Calculated properties

According to MACE-MPA-0 (machine-learned potential), the (110) CoAuCuIn surface (F-43m) (slab thickness = 6.4 Å) has a surface energy per unit area of 0.97 J m-2.
Experiment gives Fe (Im-3m) a mean surface energy of 2 J/m² (rounded value). According to EAM (force field), the (110) bcc elemental iron surface (slab thickness = 8.0 Å) has a surface energy per unit area of 1.65 J m-2.
According to PET-OMAD-S+D3(BJ) (machine-learned potential), the (110) β-mercury(II) sulfide surface (F-43m) (slab thickness = 4.2 Å) has a surface energy per unit area of 0.39 J m-2.
According to r2SCAN+SOC, the (101) C16 Zr<sub>2</sub>Rh surface (slab thickness = 4.2 Å) (remark: doubtful: it includes the strain energy of another functional's geometry) has a surface energy per unit area of 1.76 J m-2.
At the MACE-MPA-0 (machine-learned potential) level, the (010) Ga<sub>3</sub>Al<sub>2</sub>As<sub>2</sub>Sb<sub>3</sub> surface (Cm) (slab thickness = 4.2 Å) shows a surface energy per unit area of 0.44 J m-2.
At the PET-MAD-S 1.6 (machine-learned potential) level, the (110) BaHfZn<sub>2</sub> surface (P4/mmm) (slab thickness = 5.0 Å) shows a surface energy per unit area of 0.84 J m-2.
At the SevenNet-0 (machine-learned potential) level, the (100) Al<sub>5</sub>P<sub>4</sub>As surface (I-4) (slab thickness = 13.1 Å) shows a surface energy per unit area of 1.38 J m-2.
According to PW91, the (10-10) surface of HfN (P63/mmc) (10.8 Å film) (remark: doubtful: it includes the strain energy of another functional's geometry) has a surface energy per unit area of 2.22 J m-2.
At the PBEsol+D3(BJ) level, the (11-20) CdHgTe<sub>2</sub> surface (P3m1) (slab thickness = 4.6 Å) (remark: doubtful: it includes the strain energy of another functional's geometry) shows a surface energy per unit area of 0.36 J m-2.
At the EAM (force field) level, the (010) W<sub>2</sub>Mo surface (Fmmm) (slab thickness = 9.0 Å) shows a surface energy per unit area of 2.43 J m-2.
At the SevenNet-0 (machine-learned potential) level, the (010) facet of HfZrO<sub>4</sub> (hafnium zirconate) (Pc) (slab thickness = 5.0 Å) shows a surface energy per unit area of 1.29 J m-2.
When SiO2 (quartz, P3121) is measured, the mean surface energy is 0.78 J/m² (powder). According to SevenNet-l3i5+D3(BJ) (machine-learned potential), the (0001) α-quartz silicon(IV) oxide surface (slab thickness = 12.7 Å) has a surface energy per unit area of 2.40 J m-2.
According to PET-OMat-S (machine-learned potential), the (110) surface of YNbPd (I4mm) (9.1 Å film) has a surface energy per unit area of 1.12 J m-2.
When the (110) surface of GaP (F-43m) is measured, the surface energy is 1.5 J/m² (single crystal, (110) face, indentation bend fracture). According to PBE+D3(BJ), the (110) facet of GaP (gallium monophosphide) (slab thickness = 3.9 Å) has a surface energy per unit area of 0.82 J m-2.
At the GGA-PBEsol level, the (001) facet of FeTaO<sub>4</sub> (iron orthotantalate) (P2<sub>1</sub>/c) (slab thickness = 10.2 Å) (remark: not the ground state) shows a surface energy per unit area of 1.16 J m-2.
According to LDA, the (11-20) surface of CdHgSTe (P3m1) (4.4 Å film) (remark: doubtful: it includes the strain energy of another functional's geometry) has a surface energy per unit area of 0.31 J m-2.